DFT results

Compound & Symmetry & System & Functional & Remark & Result \\
\hline
MgCa2N2 & C2/m & -0.5% biaxial strain in the (001) plane & MACE-MPA-0 (machine-learned potential) & - & V/N 17.3 Å3/atom \\
Sc2SeTe & R-3m & - & DFT (PBEsol) & - & C13 59.43 GPa; C33 123.9 GPa; C44 60.53 GPa; Poisson's ratio νH in the Hill approximation 0.296; longitudinal acoustic velocity (polycrystalline average) 4.799 km/s; transverse acoustic velocity vT in polycrystalline form 2.584 km/s \\
V2Nb2C3 & R3m & - & DFT (PBEsol) & - & calculated electronic band gap 0.00 eV \\
V2MgO5 & Cmcm & - & r2SCAN meta-GGA & - & ΔHf -2.73 eV/atom \\
ZrP & R3m & - & r2SCAN meta-GGA & doubtful & bulk resistivity at room temperature 38.7 micro-ohm cm \\
InKLi2Cl6 & R-3 & - & r2SCAN meta-GGA & - & CBM effective mass 0.93 m₀ \\
TiGeSi2O8 & Immm & - & DFT (PBEsol) & - & incompressibility 258 GPa \\
Sr4P2HBr & R-3m & - & DFT (PBEsol) & - & ΔHf -1.24 eV/atom \\
Sc6Sn2C & Fm-3m & - & SevenNet-0 (machine-learned potential) & - & incompressibility 72 GPa \\
Ga2AuLa & R-3m & +1.5% biaxial strain in the (0001) plane & r²SCAN+SOC & - & calculated electronic band gap 0.00 eV \\
Ti3Y & Cmcm & - & HSE06 hybrid DFT & - & calculated electronic band gap 0.00 eV \\
Sn2HgSe2Te & P3m1 & - & HSE06 hybrid DFT & - & density of states N(E) averaged over approximately EF ± 0.2 eV 0.169 states/eV per atom \\